Simulation summary

Q: What does HSE06 give for a neutral Sr-on-Ba antisite in BaSr2Cu (space group R3m) (28-atom cell)?
A: The D(E) averaged from about 0.4 eV below to about 0.4 eV above EF is 0.890 states/eV per atom.

Q: What does r²SCAN give for a neutral As monovacancy in AsGaInN (space group Pmm2, No. 25) (32-atom simulation cell)?
A: The D(E) averaged from about 0.4 eV below to about 0.4 eV above EF is 0.085 states/eV per atom.

Task: estimate the OFR2 result for a Zn substitutional on Nb in Cu3Au-type Ir₃Nb (1/8 substitution).
Answer: D(E) averaged from about 0.4 eV below to about 0.4 eV above EF 0.529 states/eV per atom

Q: What does PBEsol give for a Sn substitutional on Ru (site 2 of 2) in 6H-BaO₃Ru (1/6 substitution)?
A: The D(E) averaged from about 0.4 eV below to about 0.4 eV above EF is 0.618 states/eV per atom.